First-principles data

PBEsol + Landauer transport predicts that the Zn-doped Σ13 (431)[-111] symmetric tilt grain boundary of bcc Mo (substituting for Mo, 0.99 solute atoms per nm²) (remark: the same calculation in r2SCAN missed its lab check on pure metals' clean boundaries; may not be converged) has a solute contribution to the specific grain boundary resistance of 0.070 fΩ m², a Sharvin-corrected specific resistance of 0.841 fΩ m², a mean probability of electron backscattering at the interface of 50.8 % and a Landauer–Büttiker conductance per unit area of 0.6044 ×10¹⁵ S/m². HSE06 ΔSCF on r²SCAN+rVV10 geometries predicts that a Cl atom (bonded to Al; accepting an H bond from O; one of 2 alike) of intact adsorbed AlCl3 on α-quartz-type SiO2(10-10) with a vicinal silanol density of 7.6 per nm² (coverage 0.76 per nm²) (remark: not checked against measurements) has a Cl 2p3/2 core-level shift (CLS) from the line of Cl bound to Al in gas-phase AlCl3 of -1.39 eV. rev-vdW-DF2 gives an ordered monolayer of the phosphonic acid C10H6F17O3P (R-PO(OH)2 → RPO3H* + H*, R = 1H,1H,2H,2H-perfluorodecyl, H* on a surface anion) on uncovered (0001) surface of the hexagonal phase of La2O3 (2.99 molecules per nm², 2 per cell) (remark: not checked against measurements; protons moved, so the layer isn't quite the equation's product; includes a rearrangement of the surface) a SAM formation energy per molecule vs the unfunctionalized surface and gas-phase precursor (negative if exothermic) of -4.23 eV and an area-normalised energy of reaction between the uncoated substrate and the vapour (negative when exothermic) of -12.7 eV/nm². LAK with a full core hole on r²SCAN geometries gives an O atom (neighbours Ga at 1.86 Å (which has 4 O), Ga at 1.87 Å (4 O), Ga at 1.91 Å (4 O)) in non-crystalline Ga-Zn oxide of metal composition Ga:Zn = 2:1 (defect-free, quenched sample 7, 1 eV broadening, energy scale calibrated to ZnO's measured peak) (remark: not checked against measurements; a learned potential made the glass) a maximum cross-section σ_max of the 1st of 2 O K-edge absorption peaks of 1.26 Mb and a cross section at the 2nd of 2 maxima in the O K-edge NEXAFS of 0.54 Mb. ωB97M-V//ωB97X-D3(BJ) predicts that Ir(cod)Cp(g) + N2H4(g) → Ir(NH2NH)(cod)(g) + CpH(g) (cod: 1,5-cyclooctadiene) has an Eckart tunnelling factor κ at 100 °C for the highest TS of 1, an Eckart tunnelling factor κ at 200 °C for the highest TS of 1, an Eckart tunnelling factor κ at 300 °C for the highest TS of 1 and an Eckart tunnelling factor κ at 400 °C for the highest TS of 1. r²SCAN gives Mg on Si's site next to interstitial O in 4H-SiC [P63mc] (in its lowest form at each charge) (remark: not checked against measurements) an algebraically smallest eigenvalue of Pij, the elastic dipole tensor, in the -2 charge state with EF at the valence-band edge (positive if the crystal expands) of 14.7 eV, a middle of the three eigenvalues of the elastic dipole P, charge state q = -2, Fermi level pinned at the VBM, P > 0 for expansion of 23.7 eV and a maximum eigenvalue of the elastic dipole tensor Pij for q = -2 and EF = E_VBM (positive = expansive) of 35.7 eV. rev-vdW-DF2 + harmonic transition-state theory predicts that outward hopping of O at the Al termination of NiAl(100) (1.5 O atoms/nm², from its most stable site up to 2.15 Å deep to that on the surface) (remark: not checked against measurements; run without spin, though it may be magnetic) has a base-10 logarithm of the rate constant in s⁻¹ at 200 °C of 6.9, a base-10 logarithm of the rate constant in s⁻¹ at 300 °C of 8.0 and a base-10 logarithm of the rate constant in s⁻¹ at 400 °C of 8.8. ωB97X-D3(BJ) predicts that gaseous Pt(NH2)(acac)⁺ (doublet, cation of: (acetylacetonato)(amido)platinum) has a Pt–N interatomic distance of 1.903 angstrom, a shortest Pt–O bond length (central atom to ligand) of 1.929 angstrom, a longest Pt–O distance from the central atom to a ligand of 1.949 angstrom, a smallest N–Pt–O valence angle of 87 degrees, a largest N–Pt–O bond angle of 177 degrees and an O–Pt–O angle of 97 degrees. PBE0-D3(BJ) on r²SCAN+rVV10 geometries predicts that the reaction Ge-O + HCl → Ge-Cl + H-O of one molecule with one Ge-O bond in GeO2 glass (at one 1.75 Å bond picked as typical, with the attacked Ge bonded to 4 O, and the leaving O to 2 Ge at an angle of 126° to the bond) (remark: the same calculation in r2SCAN+rVV10 missed its lab check on reaction energies; a learned potential made the glass) has an energy of reaction from the separated gas molecule and glass, negative when energetically favored of 0.41 eV. r²SCAN gives Pd diffusion by exchange with a vacancy in rhodium aluminide [Pm-3m] (on Al's site, paired with a vacancy of Al) (remark: this method missed its lab check; may not be converged with the cell's size; an upper bound) a Q at fixed vacancy concentration of 3.32 eV. rev-vdW-DF2 predicts that hydrogen ingress at the stepped (211) face of rhodium (the most weakly bound atom of an adsorbed layer of 15.5 H atoms/nm² (11 per cell), with the others left on the surface, from its most stable site up to 2.15 Å deep to that 2.15 to 4.3 Å deep) (remark: not checked against measurements) has an overall barrier height excluding zero-point energy of 0.44 eV, a ΔZPE‡ of 0.07 eV and a pre-exp. factor (300 °C) of 6.5e+12 s⁻¹. PBEsol ΔSCF on r²SCAN+rVV10 geometries predicts that a surface Co atom (bonded to 7 Si, and to Mo of the adsorbate; 0.7 Å below the adsorbate-free surface's top heavy atom) beside intact adsorbed MoCl5 on clean Si-Co-Si trilayer-terminated CoSi2(111) (coverage 0.91 per nm²) (remark: its lab check passed, but had no case like this; its calibration, in a metal, may not carry over; at best metastable, as a reacted form is lower) has a Co 2p3/2 core-level binding energy relative to EF (calibrated against one experimental peak) of 778.61 eV. HSE06-D3//r²SCAN+rVV10 gives acetic acid adsorbed on bare monoclinic ZrO2(001) (coverage 0.93 per nm², intact) (remark: the surface is metastable, as it has a lower form; a bond of the surface opens) an E_slab+ads − E_slab − E_ads,free of -2.84 eV. HSE gives the W–Al complex (W_Hf–Al_Hf) in ordered Hf0.5Zr0.5O2 [Pc] (polar orthorhombic phase, Hf and Zr in alternate (001) planes, charge -2, spin 3/2, about C1 symmetry, nucleus: Hf with 7 O at 2.03 to 2.27 Å, 3.41 Å from the atom with the most spin) an atomic spin population (Voronoi partitioning) of 0.007 electrons and a d-orbital spin population in the atom's PAW sphere of 0.005 electrons. transition-state theory with Eckart tunneling on PBE0-D3(BJ)//ωB97X-D3(BJ) predicts that the gas-phase protolysis Si(CH3)(N(CH3)2)(NH2)2 + NH3 → Si(N(CH3)2)(NH2)3 + CH4 (remark: the same calculation in ωB97M-V missed its lab check on rates) has a log10 rate constant (cm3 molecule-1 s-1, 100 °C, high-P limit) of -38.6, a log10 rate constant (cm3 molecule-1 s-1, 200 °C, high-P limit) of -33.5, a log10 rate constant (cm3 molecule-1 s-1, 300 °C, high-P limit) of -30.1 and a log10 rate constant (cm3 molecule-1 s-1, 400 °C, high-P limit) of -27.7. rev-vdW-DF2 predicts that the band of the rock of CH3 bonded to N (the highest in wavenumber of 3 such; one mode per cell) at the reacting site after the step SiMe3(NMe2) → SiMe3* + NMe2* on bare MgO(100) surface with no adsorbates (1.4 nm² cell) (remark: not checked against measurements; the product may have lower forms) has an infrared band strength per cell for out-of-plane polarisation of 5.4 km/mol. GGA-PBEsol predicts that the band of the Mo-Cl stretch of Cl bonded to Mo (one mode per cell) at the reacting site before the step MoO2Cl* → MoO2* + Cl* (earlier: MoO2Cl2 dissociates at its bond to Cl) on bare buckled-dimer Ge(100)-p(2×2) surface (1.3 nm² cell) has a ⟨d⟩ of the stretching bonds of 2.254 angstrom. rev-vdW-DF2 gives the band of the O-H stretch of OH bonded to two Zn (mixed with the O-H stretch of OH bonded to Ga and In; one mode per cell) at the reacting site after the step O-H* + O-SiH3* → (O)2SiH2* + H2 (earlier: SiH3(NiPr2) binds at O-H and loses NiPr2 as HNiPr2) on amorphous InGaZnO4 surface with 6.9 OH groups per nm² (1.2 nm² cell) (remark: one small patch, and a learned potential made the glass; the product may have lower forms) a ⟨d⟩ of the stretching bonds of 0.975 angstrom. rev-vdW-DF2 gives a 3-atom Co nanocluster on a bare rutile TiO2(110) support (lowest form found, unreacted with the surface) (remark: the same calculation in r2SCAN+rVV10 missed its lab check; an atom lies within the surface; the lowest form lies wholly beneath the top layer; another search's cluster is lower in this method; depends on the slab's thickness) a per-atom dissociation energy of the supported cluster into isolated adatoms of -0.15 eV, an adatom detachment energy (one atom, final state an isolated adatom) of -0.21 eV, an E_form per atom (vs. bulk metal) of 2.02 eV and a binding energy per atom relative to free atoms (positive = bound) of 3.15 eV. RPBE gives Ni at the Σ3 symmetric tilt boundary with (112) boundary plane and [1-10] tilt axis in fcc Al (one solute atom per 0.78 nm²) (remark: only its sign in r2SCAN was checked against measurements; may depend on the cell's size) a free-surface minus interface segregation energy per solute atom (Rice-Wang, negative = embrittling), with the most stable site on either fracture surface of 0.50 eV. r²SCAN with half a core hole gives an O atom (neighbours Ga at 1.93 Å (which has 4 O), In at 2.08 Å (5 O), In at 2.23 Å (6 O); 1.95 Å from the defect) at an O vacancy (charge +2; the missing O was bonded to 3 In and 1 Zn; nearest metals In at 2.1 Å, In at 2.4 Å, In at 2.7 Å, Zn at 2.8 Å and Zn at 3.4 Å) in amorphous 2:1:3 indium-gallium-zinc oxide (remark: such values missed their lab check; a learned potential made the glass; includes a lasting rearrangement of the glass) an O K-edge NEXAFS onset shift referenced to the same atom without the defect of -0.86 eV and an O K-edge NEXAFS centroid shift referenced to the same atom without the defect of -0.34 eV. HSE predicts that the Hf–C complex (Hf_Al–C_O) in α-aluminum(III) oxide (charge 0, spin 1/2, about C1 symmetry, nucleus: O with 4 Al at 1.85 to 2.01 Å, 2.67 Å from the atom with the most spin) has an oxygen-17 hyperfine interaction tensor eigenvalue closest to zero of -7.76 MHz, an intermediate-magnitude principal value of the ¹⁷O hyperfine tensor of -7.77 MHz, a ¹⁷O A-tensor eigenvalue of largest magnitude of -22.9 MHz and an A_iso^core(¹⁷O) of 3.78 MHz. optB86b-vdW on r²SCAN geometries predicts that Ga impurity in molybdenum monophosphide [P-6m2] (rich limits set by the pure elements or spontaneous vacancies, ignoring other compounds) (remark: the same calculation in r2SCAN missed its lab check) has an equilibrium Ea for P-vacancy-assisted diffusion from the ground-state site, Mo-rich of 3.67 eV and an activation energy for P-vacancy-mediated diffusion at equilibrium under P-rich conditions, referenced to the most stable site of 5.05 eV. r²SCAN with semicore states predicts that an In atom (bonded to 6 O at 2.08 to 2.25 Å) in non-crystalline In-Ga oxide of metal composition In:Ga = 1:2 (defect-free, quenched sample 7) (remark: such values missed their lab check, which had only other elements; a learned potential made the glass; the sign means little, as η is near 1) has an indium-115 quadrupolar coupling C_Q of -247 MHz. r²SCAN on r²SCAN+rVV10 geometries predicts that intact adsorbed SiH4 on adsorbate-free Cu(100) (coverage 0.99 per nm²) (remark: at best metastable, as a reacted form is lower) has a Φ_(surface+adsorbate) of 4.47 eV. r²SCAN on HSE06 geometries predicts that a substitutional Mn impurity at the Hf site (Mn_Hf) in hafnium(IV) silicate [I41/amd] (charge -1, spin 2, about C2v symmetry, nucleus: O with 1 Si at 1.61 Å, 1 Hf at 2.07 Å and 1 Mn at 2.22 Å, 2.22 Å from the atom with the most spin, mean of 2 alike) (remark: in a test radical the isotropic part was over 25% off the all-electron value) has a Fermi contact hyperfine coupling a_iso of ¹⁷O of -9.94 MHz and an anisotropic ¹⁷O hyperfine coupling constant b (A∥ = a + 2b) of -2.05 MHz. PBEsol ΔSCF on HSE06 geometries gives a C atom (bonded to 4 Si at 1.87 to 1.97 Å; 3.1 Å from the defect's centre; 1.3 Å into the 4H-SiC from the interface at the Si face (0001) of 4H-SiC) at a C vacancy (charge +2; 3.8 Å into the 4H-SiC from the interface at the Si face (0001) of 4H-SiC) in a stack of SiO2 on polar 4H-SiC surfaces (remark: atoms' shifts narrowly missed their lab check; one small model of the interface) a C 1s CLS vs. the mean BE inside defect-free 4H-SiC of 1.05 eV, an initial-state part of ΔEB(C 1s) w.r.t. the mean EB of interior sites in 4H-SiC with the defect absent of 1.16 eV and a final-state (FS) part of the carbon 1s photoemission line shift from the interior average of the 4H-SiC in the absence of the defect of -0.11 eV. HSE06 on r²SCAN geometries predicts that an O atom (bonded to 1 In and 2 Zn; to 2 In and 2 Zn without the defect; 1.89 Å from the defect) at interstitial H (charge +1; as a hydroxyl; nearest metals Zn at 2.4 Å, Zn at 2.5 Å, Zn at 2.6 Å, In at 2.7 Å and Zn at 3.0 Å) in non-crystalline In-Zn oxide of metal composition In:Zn = 1:2 (remark: such values missed their lab check; a learned potential made the glass) has a ¹⁷O C_Q of 4.80 MHz. BEEF-vdW on rescaled rev-vdW-DF2 geometries gives atomic carbon on the (111) surface of ferromagnetic nickel (2.1 C atoms/nm², most stable site) (remark: the same calculation in rev-vdW-DF2 missed its lab check on pure metals) a C adatom binding energy (gas reference: CH4 − 2 H2, exothermic negative) of 2.22 eV. HSE gives tetragonal (P42/nmc) HfO2 with La on 12.5% of the cation sites, Si on 6.25% of the cation sites and compensating vacancies on 3.12% of the O sites (stress-free, one quasi-random Hf26La4Si2O62 cell) (remark: the same calculation in r2SCAN+rVV10 missed its lab check; the tetragonal cell is distorted, and is tetragonal only on average) an εr^S (static, mean) of 25.3, a smallest eigenvalue of the static εr tensor at zero strain change of 22.6, an intermediate principal value of the clamped static dielectric tensor of 26.6 and a highest principal static relative permittivity at constant strain of 26.9. r²SCAN gives an O atom (bonded to 2 Ga and 1 Zn; 3.96 Å from the defect) at an O vacancy (charge 0; the missing O was bonded to 2 Ga and 1 Zn; nearest metals Ga at 1.6 Å, Ga at 1.6 Å, Zn at 2.3 Å, Ga at 2.9 Å and Ga at 3.2 Å) in non-crystalline Ga-Zn oxide of metal composition Ga:Zn = 5:1 (remark: such values missed their lab check; a learned potential made the glass) a ¹⁷O C_Q of 4.72 MHz and a ηQ of 0.23. GGA-PBEsol predicts that an isolated Pt adatom on monolayer WS2 under 3% biaxial tensile strain (remark: the same calculation in r2SCAN+rVV10 missed its lab check on metal adatoms) has an E_ads (vs. isolated atom, negative = bound) of -3.541 eV.